First-principles data

* Nb3WSe4S4 in P1: vdW-DF-C09 (remark: doubtful: it includes the strain energy of another functional's geometry) E_mix (ref. WSeS and NbSeS, both C2/m) 7.966 meV/atom